Simulation summary

We ran DFT-r2SCAN on the (01-12) surface of V2Fe4BeSi (R-3m) (no spin) and found that its E_surf is 3.84 J/m².

We ran DFT-r2SCAN on the (12-32) surface plane of CaPd6TiSe2S6 (R-3) and found that its E_surf is 0.64 J/m².